{"formula": "CaAlNbO5", "sg": "Cc", "xc": "r²SCAN", "calculated smallest valence-to-conduction band separation at the same k-point [eV]": 3.87}
{"formula": "B4N3F3", "sg": "P-62m", "xc": "HSE06", "calculated smallest valence-to-conduction band separation at the same k-point [eV]": 5.88}
{"formula": "TaBa₂SbO₆", "sg": "No. 146", "xc": "HSE06", "calculated smallest valence-to-conduction band separation at the same k-point [eV]": 3.85}
{"formula": "Tl2HfF6", "sg": "P-3m1", "xc": "r²SCAN", "calculated smallest valence-to-conduction band separation at the same k-point [eV]": 5.55}
{"formula": "Sc₅CsTe₈", "sg": "No. 12", "case": "without spin polarization", "xc": "r2SCAN+rVV10", "calculated smallest valence-to-conduction band separation at the same k-point [eV]": 0.77}
{"formula": "ordered W₀.₅Mo₀.₅Te₂", "sg": "No. 187", "xc": "HSE06+D3", "calculated smallest valence-to-conduction band separation at the same k-point [eV]": 1.59, "density [g cm⁻³]": 8.57, "signed distance to the hull of all other phases (positive above) [meV/atom]": 81}
{"formula": "BNH₂", "sg": "No. 156", "xc": "HSE06", "calculated smallest valence-to-conduction band separation at the same k-point [eV]": 7.25}
{"formula": "Rb₂NO₂Cl", "sg": "No. 26", "xc": "HSE06+D3", "calculated smallest valence-to-conduction band separation at the same k-point [eV]": 4.58, "density [g cm⁻³]": 3.27, "signed distance to the hull of all other phases (positive above) [meV/atom]": 19}
{"formula": "ULa₂O₆", "sg": "No. 71", "xc": "r²SCAN", "calculated smallest valence-to-conduction band separation at the same k-point [eV]": 2.12}
{"formula": "Be₂NaF₅", "sg": "No. 15", "xc": "HSE06", "calculated smallest valence-to-conduction band separation at the same k-point [eV]": 10.47}
{"formula": "NaSbO₂", "sg": "No. 15", "xc": "r²SCAN", "calculated smallest valence-to-conduction band separation at the same k-point [eV]": 1.82}
{"formula": "Sn₂MgCaSr₂", "sg": "No. 137", "xc": "HSE06", "calculated smallest valence-to-conduction band separation at the same k-point [eV]": 0.72}
{"formula": "MoNi₂Li₂O₅", "sg": "No. 2", "xc": "r2SCAN+U", "calculated smallest valence-to-conduction band separation at the same k-point [eV]": 1.78}
{"formula": "Cs2Cd(SeO3)2", "sg": "R-3m", "xc": "HSE06", "calculated smallest valence-to-conduction band separation at the same k-point [eV]": 5.52}
{"formula": "SnCaLi₂S₄", "sg": "No. 31", "xc": "PBEsol", "calculated smallest valence-to-conduction band separation at the same k-point [eV]": 2.44}
{"formula": "ordered In₂Te₂Se₀.₅S₀.₅", "sg": "No. 7", "xc": "HSE06", "calculated smallest valence-to-conduction band separation at the same k-point [eV]": 1.80, "calculated energy gap including spin-orbit interaction [eV]": 1.62}
{"formula": "TiGe2SiO8", "sg": "C2", "xc": "HSE06", "calculated smallest valence-to-conduction band separation at the same k-point [eV]": 6.19}
{"formula": "Zn₂BiNaTe₄", "sg": "No. 164", "xc": "HSE06", "calculated smallest valence-to-conduction band separation at the same k-point [eV]": 2.11}
{"formula": "AgSbP₂Se₆", "sg": "No. 4", "xc": "HSE06", "calculated smallest valence-to-conduction band separation at the same k-point [eV]": 2.00}
{"formula": "CeNCl", "sg": "No. 129", "xc": "HSE06", "calculated smallest valence-to-conduction band separation at the same k-point [eV]": 2.58}
{"formula": "Rb2TlI3", "sg": "P-3m1", "xc": "HSE06", "calculated smallest valence-to-conduction band separation at the same k-point [eV]": 4.03}
{"formula": "rock salt ZnO", "xc": "HSE06", "calculated smallest valence-to-conduction band separation at the same k-point [eV]": 3.92, "density [g cm⁻³]": 6.92, "signed distance to the hull of all other phases (positive above) [meV/atom]": 132, "experiment": "density 6.91 g/cm³ (rock salt); ZnO (P63mc): band gap 3.3 eV (298 K)"}
{"formula": "AlCs₂BS₄", "sg": "No. 59", "xc": "r2SCAN+rVV10", "calculated smallest valence-to-conduction band separation at the same k-point [eV]": 3.84}
{"formula": "ordered ZnTe₀.₅Se₀.₅", "sg": "No. 160", "xc": "HSE06", "calculated smallest valence-to-conduction band separation at the same k-point [eV]": 1.55, "experiment": "ZnTe0.5Se0.5 (alloy, F-43m): band gap 2.3 eV"}